Simulation summary

formula	symmetry	method	result
cubic Rb2PbMgF6	Fm-3m, cubic	DFT (r2SCAN)	first-neighbor distance r(Mg–F) 1.99 Å; first-neighbor distance r(Pb–F) 2.41 Å; first-neighbor distance r(Rb–F) 3.12 Å
monoclinic CoPd2F9	C2, monoclinic	r2SCAN+U	first-neighbor distance r(Pd–F) 1.92 Å; first-neighbor distance r(Co–F) 1.97 Å
rhombohedral La3Ag2In7	R-3m, rhombohedral	DFT (r2SCAN)	first-neighbor distance r(Ag–In) 2.84 Å; distance between nearest indium atoms 2.97 Å; first-neighbor distance r(La–In) 3.51 Å; first-neighbor distance r(La–Ag) 3.53 Å
Mg12Ag2Ga5	C2/m	DFT (r2SCAN)	distance between nearest gallium atoms 2.68 Å; first-neighbor distance r(Mg–Ag) 2.70 Å; first-neighbor distance r(Ag–Ga) 2.72 Å; first-neighbor distance r(Mg–Ga) 2.74 Å
orthorhombic YCuSnTe3	Pnma, orthorhombic	r2SCAN+rVV10	first-neighbor distance r(Cu–Te) 2.58 Å; first-neighbor distance r(Y–Te) 3.02 Å; first-neighbor distance r(Sn–Te) 3.19 Å
triclinic C15H10ClFO	P-1, triclinic	r2SCAN+rVV10	first-neighbor distance r(C–H) 1.08 Å; first-neighbor distance r(C–O) 1.23 Å; distance between nearest carbon atoms 1.35 Å; first-neighbor distance r(C–F) 1.35 Å; first-neighbor distance r(C–Cl) 1.73 Å
orthorhombic LiRu2Ga3	Cmmm, orthorhombic	DFT (r2SCAN)	first-neighbor distance r(Ru–Ga) 2.52 Å; first-neighbor distance r(Li–Ga) 2.59 Å
monoclinic C6H4N2O6	P21/c, monoclinic	r2SCAN+rVV10	first-neighbor distance r(H–O) 0.99 Å; first-neighbor distance r(C–H) 1.08 Å; first-neighbor distance r(O–N) 1.22 Å; first-neighbor distance r(C–O) 1.32 Å; distance between nearest carbon atoms 1.38 Å
rhombohedral Ca2La2Zn3	R-3m, rhombohedral	DFT (r2SCAN)	first-neighbor distance r(La–Zn) 3.14 Å; first-neighbor distance r(Ca–Zn) 3.19 Å
tetragonal Mg3TaPd12	P4/mmm, tetragonal	DFT (r2SCAN)	distance between nearest palladium atoms 2.74 Å; first-neighbor distance r(Ta–Pd) 2.74 Å; first-neighbor distance r(Mg–Pd) 2.76 Å
orthorhombic Ca3Cu2Al2	Pbcm, orthorhombic	DFT (r2SCAN)	first-neighbor distance r(Cu–Al) 2.53 Å; first-neighbor distance r(Ca–Cu) 2.95 Å; first-neighbor distance r(Ca–Al) 3.03 Å
orthorhombic AgMnIn2Te4	Fmm2, orthorhombic	r2SCAN+rVV10	first-neighbor distance r(Mn–Te) 2.71 Å; first-neighbor distance r(Ag–Te) 2.79 Å; first-neighbor distance r(In–Te) 2.85 Å
trigonal NaInThCl6	P-31c, trigonal	r2SCAN+rVV10	first-neighbor distance r(Th–Cl) 2.69 Å; first-neighbor distance r(Na–Cl) 2.78 Å; first-neighbor distance r(In–Cl) 3.13 Å
SrNpVO6	P312	DFT (r2SCAN)	first-neighbor distance r(V–O) 1.93 Å; first-neighbor distance r(Np–O) 2.06 Å; first-neighbor distance r(Sr–O) 2.54 Å
orthorhombic Li3Sr2TaN4	Pnnm, orthorhombic	DFT (r2SCAN)	first-neighbor distance r(Ta–N) 1.95 Å; first-neighbor distance r(Li–N) 2.05 Å; first-neighbor distance r(Sr–N) 2.60 Å
Ni2CrO2(BO3) ludwigite	-	r2SCAN+U	first-neighbor distance r(B–O) 1.37 Å; first-neighbor distance r(Cr–O) 1.96 Å; first-neighbor distance r(Ni–O) 1.96 Å
cubic Nb6IrGa	Pm-3, cubic	DFT (r2SCAN)	distance between nearest niobium atoms 2.53 Å; first-neighbor distance r(Nb–Ir) 2.87 Å; first-neighbor distance r(Nb–Ga) 2.89 Å
rhombohedral Na3Cr3GeO8	R-3m, rhombohedral	r2SCAN+U	first-neighbor distance r(Ge–O) 1.91 Å; first-neighbor distance r(Cr–O) 2.00 Å; first-neighbor distance r(Na–O) 2.36 Å
orthorhombic ScHf2Fe	Cmcm, orthorhombic	DFT (r2SCAN)	first-neighbor distance r(Hf–Fe) 2.61 Å; first-neighbor distance r(Sc–Fe) 2.74 Å
tetragonal YMg2Ag3	P4/mmm, tetragonal	DFT (r2SCAN)	first-neighbor distance r(Mg–Ag) 2.87 Å; first-neighbor distance r(Y–Ag) 3.14 Å
monoclinic Sm2EuBeO5	P21/c, monoclinic	DFT (r2SCAN)	first-neighbor distance r(Be–O) 1.61 Å; first-neighbor distance r(Sm–O) 2.33 Å; first-neighbor distance r(Eu–O) 2.55 Å
monoclinic SnP4O12	C2/c, monoclinic	DFT (r2SCAN)	first-neighbor distance r(P–O) 1.44 Å; first-neighbor distance r(Sn–O) 2.02 Å
Ca3Be2(HPO4)2(PO4)2·4H2O	P-1	DFT (r2SCAN)	first-neighbor distance r(H–O) 0.98 Å; first-neighbor distance r(P–O) 1.52 Å; first-neighbor distance r(Be–O) 1.60 Å; first-neighbor distance r(Ca–O) 2.30 Å
monoclinic CaTa2O(P4O13)(P2O7)	C2/m, monoclinic	DFT (r2SCAN)	first-neighbor distance r(P–O) 1.47 Å; first-neighbor distance r(Ta–O) 1.74 Å; first-neighbor distance r(Ca–O) 2.28 Å